Computed values

compound, space group, system, functional, result
Mn2VO5, C2/c, -, r2SCAN+U, rms displacement along one axis at 298 K (Mn) 0.083 Å; rms displacement along one axis at 298 K (V) 0.068 Å; rms displacement along one axis at 298 K (O) 0.098 Å
Ta3VO8, Cm, -, r2SCAN+U, highest mode slope 3.9 cm-1/GPa; highest mode Gruneisen parameter 0.62; bulk modulus 141 GPa
Ba2ZnAs2, "Ibam, no. 72", -, r2SCAN+rVV10, mean on site force constant (Ba) 62 N/m; mean on site force constant (Zn) 83 N/m; mean on site force constant (As) 79 N/m
GaCrV2O6, "R3, no. 146", -, r2SCAN+U, isochoric specific heat at 298 K 0.580 J/(g K)
6H hexagonal perovskite Ba3Cr2MoO9, -, temperature: 600 K, r2SCAN+U, median free path (heat carriers) 27 nm; median speed (heat carriers) 3.1 km/s; median lifetime (heat carriers) 6.9 ps
K2CdPb, Cmcm, -, r2SCAN, powder d 0.00 pm/V; largest d with pump and harmonic polarised alike 0.00 pm/V
MgNbOsAl, "F-43m, no. 216", temperature: 300 K, r2SCAN, frequency below which heat is carried (50%) 80 cm-1; frequency below which heat is carried (90%) 150 cm-1
Bi3ScO7, "C2221, no. 20", -, HSE06 + spin-orbit coupling, "undoped Seebeck coefficient (c, 300 K) 152 μV/K; undoped Seebeck coefficient (c, 600 K) 148 μV/K; undoped Seebeck coefficient (c, 900 K) 146 μV/K"
Zr2Pt2GaSb, "I-42d, no. 122", -, r2SCAN, largest longitudinal e 0.23 C/m²; largest longitudinal d 1.6 pC/N; largest shear d 2.8 pC/N; size of hydrostatic d 0.0 pC/N; largest longitudinal g 8.7 mV m/N; largest thickness coupling k2 0.1 %
Ca3Cu2O4Cl2, I4/mmm, -, r2SCAN and HSE06, strongest infrared line 615 cm-1; strongest infrared line's intensity 2164 km/mol; total infrared intensity 5562 km/mol; highest polar longitudinal frequency 690 cm-1
In2SnTeO8, Cmmm, at 600 K, r2SCAN, cubic forces at classical thermal displacements percent of harmonic 19; four phonon percent of heat carrying phonons scattering 13; tunnelling percent of conductivity 5
double perovskite Sr2InReO6, -, -, PBEsol+U, static permittivity 22